Simulation summary

According to r2SCAN+rVV10, the etch step (*O)2(*SiF)SiF + F2(g) → (*O)2SiF2 + *SiF2 (F2 breaking the Si-Si dimer bond; O inserted in two of its back bonds) on Si(100)(2×1) with two F atoms per dimer (one on each Si) (1.18 nm² slab model) (remark: not checked against measurements) has a reaction energy from separated reactants to product of -9.03 eV.
According to HSE06-D3(BJ)//r2SCAN+rVV10, the reaction hexyne → C6H9* + H* (by C-H scission; hexyne = 3-hexyne) on amorphous MoO3 with 4.1 OH per nm² (a model of molybdenum's native oxide) (1.46 nm² cell) (remark: not checked against measurements; one patch of a glass that a learned potential made) has a ΔE_rxn (separated reactants → adsorbed products) of -1.49 eV.